First-principles data

* 2H-MoTe2 [P63/mmc], interstitial H: DD-RSH-CAM shortest H–Mo separation, defect charge +1 1.99 Å, shortest H–Mo separation, defect charge 0 1.88 Å